| compound | case | functional | remark | transition level above valence band of amorphous InGaZn4O7 (+1/-2) [eV] |
|---|---|---|---|---|
| interstitial oxygen near the interface between amorphous HfO2 and the underlying amorphous InGaZn4O7 | z = 0.1 Å into a-HfO2 (z = 0 at interface 2), nearest bonded atoms 1 O at q = +2, 2 Hf and 1 In at q = -2 | r2SCAN | one site in one model; a metastable level in HSE06; the glass itself may hold the carrier; the defect moves or rebonds away from this site; not converged with the cell's size; the same calculation in HSE06 missed its lab check | 0.78 |